First-principles data

Compound	Symmetry	Case	Method	DOS near E_F (about ±0.4 eV) [states/eV per atom]
ZnGaSnSb3	Imm2, No. 44	neutral Sb vacancy defect (next to 2 Sn and 2 Zn), 30-atom simulation cell	PBEsol	0.203
TiAl2	P2/m, No. 10	-	SCAN	0.439